DFT results

r2SCAN+rVV10 run on adsorbate-free Ru(0001), reaction Ni(CO)4 → Ni(CO)3* + CO* (dissociative adsorption), surface cell area 1.01 nm² (remark: not checked against measurements; other bonds change too) finished: reaction energy (from the separated reactants to the product) = -4.24 eV
rev-vdW-DF2 run on SiI2CH3(ads) → SiICH3(ads) + I(ads) on Si-terminated tetragonal WSi2(112) (remark: not checked against measurements) finished: reaction energy (each species adsorbed separately) = -0.48 eV
r2SCAN+rVV10//rev-vdW-DF2 run on reaction Rh(hfac)* + H* → Rh* + Hhfac* on Rh(211), Hhfac: hexafluoroacetylacetone (enol), hfac: hexafluoroacetylacetonate (remark: this method puts whole depositions too far uphill; the slab's lower magnetic state isn't used) finished: reaction energy (each species adsorbed separately) = 0.19 eV
optB88-vdW//rev-vdW-DF2 run on the reaction CH2NH* → CH2* + NH* on Ir(111) (remark: not checked against measurements) finished: reaction energy (each species adsorbed separately) = -0.04 eV
rev-vdW-DF2//r2SCAN+rVV10 run on (100)-oriented TiC with a clean surface, etch step Cl2(g) → 2 Cl (each on 1 Ti) (Cl2 breaking its Cl-Cl bond), surface unit cell of 1.21 nm² (remark: not checked against measurements) finished: reaction energy (from the separated reactants to the product) = -2.40 eV
r2SCAN+rVV10 run on methylated amorphous SiO2 (a model of SiOCH), with 2.8 Si-CH3 and 1.4 OH per nm², reaction O-H* + PCl3 → O-PCl2* + HCl, 1.45 nm² cell (remark: not checked against measurements; one patch of a glass that a learned potential made; the slab may have a lower form) finished: reaction energy (from the separated reactants to the adsorbed products) = -0.54 eV, reaction energy (from the separated reactants to the separated products) = -0.27 eV, desorption energy of the gaseous product = 0.28 eV
HSE06-D3(BJ)//r2SCAN+rVV10 run on amorphous HfO2 with 6.7 OH/nm², reaction O-H* + HfCp(NMe2)3 → O-Hf(C5H5)(NMe2)2* + HNMe2 (HfCp(NMe2)3 = (cyclopentadienyl)tris(dimethylamido)hafnium) at a full inhibitor layer of CF3COOH (bound by CF3COOH + OH* → C2O2F3* + H2O; 4.2 per nm²), 1.19 nm² surface unit cell (remark: not checked against measurements; a surface atom is drawn up, over an unknown barrier; one patch of a glass that a learned potential made) finished: reaction energy (from the separated reactants to the adsorbed products) = -0.20 eV, reaction energy (from the separated reactants to the separated products) = 0.15 eV
rev-vdW-DF2 run on BHF(ads) → BF(ads) + H(ads) on the Mo(111) surface (remark: not checked against measurements) finished: reaction energy (each species adsorbed separately) = -0.16 eV
r2SCAN+rVV10 run on bare TiN(100), reaction RuO4 → RuO3* + O* at a full inhibitor layer of pyridine (bound by pyridine → C5H4N* + ½ H2; 4.5 per nm²), 1.78 nm² cell (remark: not checked against measurements; its electronic state is in doubt; other bonds change too) finished: reaction energy (from the separated reactants to the adsorbed products) = -6.23 eV
PBE0-D3(BJ) on r2SCAN+rVV10 geometries run on amorphous SiOCN with 11% H (modelled as Si40O40N18C10H14), reaction Si-O + HF → Si-F + H-O of one molecule with one Si-O bond, at one 1.65 Å bond picked for a low transition state, with the attacked Si bonded to 1 O, 2 N and 1 C, and the leaving O to 2 Si at an angle of 121° to the bond (remark: the same calculation in r2SCAN+rVV10 missed its lab check on reaction energies; the glass is a bond-switching model) finished: reaction energy (from the free gas and the empty glass, negative if favourable) = -0.15 eV
optB88-vdW//r2SCAN+rVV10 run on amorphous Al2O3 with 7.2 OH/nm², reaction MoCl5 → MoCl4* + Cl* at a full inhibitor layer of hexanethiol (bound by HexSH + OH* → C6H13S* + H2O; 4.5 per nm²), 1.11 nm² surface unit cell (remark: not checked against measurements; a surface atom is drawn up, over an unknown barrier; one patch of a glass that a learned potential made; the slab has a lower form) finished: reaction energy (from the separated reactants to the adsorbed products) = 0.91 eV
optB88-vdW//rev-vdW-DF2 run on HCHO(ads) → CH2(ads) + O(ads) on the Co(0001) surface (remark: not checked against measurements) finished: reaction energy (each species adsorbed separately) = -0.73 eV
HSE06-D3(BJ)//r2SCAN+rVV10 run on amorphous Si3N4 substrate covered with NH2 at 4.3 per nm² and NH at 4.3 per nm², etch step (*N)2(*NH)SiF + HF(g) + H2O(g) → (*N)(*NH)SiF2 + *NH + H2O(g) (HF breaking the Si-N back bond (to *N), with H2O as the proton's relay), site: Si, initial bonds: F 1.61 Å, N 1.70 Å, N 1.78 Å, N 1.82 Å, bond broken: 1.78 Å, cell area: 1.16 nm² (remark: not checked against measurements; its edge-sharing tetrahedra may be unusually reactive; one patch of a glass that a learned potential made; one site of one small amorphous model; the surface is metastable, as it has a lower form) finished: reaction energy (from the separated reactants to the separated products) = -1.21 eV, reaction energy (from the separated reactants to the adsorbed products, before desorption) = -1.76 eV
HSE06-D3(BJ)//r2SCAN+rVV10 run on otherwise clean Si(001)-2×1, reaction H* + Br* → HBr(g) (recombinative desorption) at the two atoms of one dimer (Si-H and Ge-Br), 2.36 nm² cell (remark: not checked against measurements) finished: reaction energy (to the separated products) = 2.49 eV
r2SCAN+rVV10//rev-vdW-DF2 run on the reaction RuCl4* + AlCl3* → AlCl4* + RuCl3* on Al-terminated RuAl(100) (remark: this method puts whole depositions too far uphill; a bond is so stretched that an adsorbate may be little more than its pieces) finished: reaction energy (each species adsorbed separately) = -0.10 eV
rev-vdW-DF2 run on SiH3CH3* → CH3* + SiH3* on Si-terminated NiSi2(111) (remark: not checked against measurements) finished: reaction energy (each species adsorbed separately) = -0.86 eV
r2SCAN on r2SCAN+rVV10 geometries run on silicon-rich hydrogenated amorphous silicon nitride (SiN:H) with 13% H (modelled as Si52N56H16), reaction Si-N + H2 → Si-H + H-N of one molecule with one Si-N bond, at one 1.75 Å bond picked as typical, with the attacked Si bonded to 4 N, and the leaving N to 3 Si at angles of 125° and 127° to the bond (remark: the same calculation in r2SCAN+rVV10 missed its lab check on reaction energies; the glass is a bond-switching model) finished: reaction energy (from the free gas and the empty glass, negative if favourable) = 1.23 eV
rev-vdW-DF2 run on surface reaction SiI2OC(CH3)(CHC(CH3)(O))(ads) → acac(ads) + SiI2(ads) on IrSi(011) with Si termination (lattice parameters b < a < c), acac: acetylacetonate (remark: not checked against measurements) finished: reaction energy (each species adsorbed separately) = 0.03 eV
rev-vdW-DF2 run on the reaction SiH3OCH(CH2N(CH3)2)(CH3)* → SiH2OCH(CH2N(CH3)2)(CH3)* + H* on Ni/Si-terminated NiSi(010) (axes b < a < c) (remark: not checked against measurements) finished: reaction energy (each species adsorbed separately) = -0.78 eV
optB88-vdW//rev-vdW-DF2 run on surface reaction Co(CH2CHCH2)(CO)3_ads → Co(CO)3_ads + CH2CHCH2_ads at the Co/Si-terminated (100) surface of CoSi (remark: this method puts whole depositions too far uphill) finished: reaction energy (each species adsorbed separately) = -1.68 eV
RPBE//rev-vdW-DF2 run on the reaction AlH3(N(CH3)3)* → AlH3* + N(CH3)3* on Al-terminated θ-CuAl2(001) (remark: this method puts whole depositions too far uphill) finished: reaction energy (each species adsorbed separately) = 0.35 eV
rev-vdW-DF2//r2SCAN+rVV10 run on Pt(111) with a terrace F density of 3.7 per nm², etch step *PtF4 + *F → PtF5(g) (the Pt is an adatom, and takes F from the terrace), surface unit cell of 1.07 nm² (remark: not checked against measurements; other bonds change too) finished: reaction energy (to the adsorbed products, before desorption) = 0.02 eV
r2SCAN+rVV10//rev-vdW-DF2 run on the reaction cyclo[C(CH2CH3)CH2CH2CH2CH2]* → cyclo[C(CH2CH3)CH2CH2CH2CH]* + H* on Si-terminated CoSi2(111) (remark: not checked against measurements) finished: reaction energy (each species adsorbed separately) = 0.33 eV
HSE06-D3(BJ)//r2SCAN+rVV10 run on H-terminated Si(001)-(2×1) under +1.5% biaxial strain, reaction H* + H* → H2(g) (recombinative desorption; both atoms leave one Si atom) with both atoms from the first of two neighbouring top atoms that aren't dimerised (SiH-H and SiH-H), surface cell area 2.44 nm² (remark: not checked against measurements) finished: reaction energy (to the separated products) = 1.79 eV, reaction energy (to the adsorbed products, before desorption) = 1.85 eV